CsGaS2-mC16 (C2/c) by r2SCAN meta-GGA → incompressibility 16 GPa
Mg5Ta3N8 (R-3m) by r2SCAN meta-GGA → incompressibility 212 GPa
N4Nd3Th (Cmmm) by r2SCAN meta-GGA → incompressibility 157 GPa
Ge2KN3 (Cmc2_1) by r²SCAN+rVV10 → incompressibility 161 GPa
O4TiV2 (Fd-3m) by r²SCAN+rVV10 → incompressibility 193 GPa
BiCuPtS3 (P2_12_12_1) by r2SCAN meta-GGA → incompressibility 72 GPa
Ag2Pt (P-3m1) by r2SCAN meta-GGA → incompressibility 154 GPa
BaFe2O4 (barium monoferrite) (P6_3) by r2SCAN meta-GGA → incompressibility 71 GPa
HfRu (Fd-3m) by r2SCAN meta-GGA → incompressibility 183 GPa
SSeSi (P2_1/c) by r²SCAN+D4 → incompressibility 16 GPa
Mg2STe (R3m) by r²SCAN+rVV10 → incompressibility 46 GPa
Aurivillius-phase Bi2O9W2 (Pbcn) by r2SCAN meta-GGA → incompressibility 68 GPa
Cu3K3Nb2Se8 (C2/c) by r²SCAN+rVV10 → incompressibility 20 GPa
B2Co2N3Y3 (I4/mmm) by r2SCAN meta-GGA → incompressibility 199 GPa
Dy3GaTe2 (C2/m) by r2SCAN meta-GGA → incompressibility 59 GPa
TaRh2 (Pnma) by r2SCAN meta-GGA → incompressibility 254 GPa
Cl4MnZn (P2_1/c) by r²SCAN+U+rVV10 → incompressibility 22 GPa
MnPt5 (P4/mmm) by r2SCAN meta-GGA → incompressibility 240 GPa
elpasolite Cs2F6InK (Fm-3m) by r2SCAN meta-GGA → incompressibility 37 GPa
Ni2SiSr (P6_3/mmc) by r²SCAN+rVV10 → incompressibility 89 GPa
CaPRh (Pnma) by r²SCAN+rVV10 → incompressibility 87 GPa
Cd3InRb2 (Pmma) by r2SCAN meta-GGA → incompressibility 18 GPa
Ag2MnSe4Si (Pmn2_1) by r2SCAN meta-GGA → incompressibility 51 GPa
As2TeY3 (P-3m1) by r²SCAN+rVV10 → incompressibility 78 GPa
chalcopyrite copper thiogallate (I-42d) by r2SCAN meta-GGA → incompressibility 86 GPa [lab value: bulk modulus 94 GPa (chalcopyrite)]
B2HoRu2 (Fddd) by r2SCAN meta-GGA → incompressibility 194 GPa
C3Ti2V (Immm) by r2SCAN meta-GGA → incompressibility 282 GPa
As6O6S2 (P-1) by r2SCAN meta-GGA → incompressibility 6 GPa
Ga2O5Ti (Cmcm) by r²SCAN+rVV10 → incompressibility 195 GPa
AlPd4 (I4/m) by r2SCAN meta-GGA → incompressibility 183 GPa
CGeTiV (P6_3mc) by r2SCAN meta-GGA → incompressibility 178 GPa
PrBi2O4Br (P4/mmm) by r²SCAN+rVV10 → incompressibility 74 GPa